Simulation summary

| Compound | Case | Functional | Remark | Hf 4f CLS vs. the average BE in the defect-free m-HfO₂ interior [eV] |
|---|---|---|---|---|
| monoclinic HfO2(001) on amorphous SiO2 | Hf atom (bonded to 6 O at 1.93 to 2.23 Å and 1 H at 2.10 Å; bonded to the added H; 1.3 Å into the monoclinic HfO2 from the interface) at interstitial H (charge -1; 0.5 Å into the amorphous SiO2 from the interface) in a stack | r2SCAN ΔSCF on HSE06 geometries | atoms' shifts narrowly missed their lab check; one small model of the interface; the frozen core made Hf's shifts 21% too large in test molecules | -0.47 |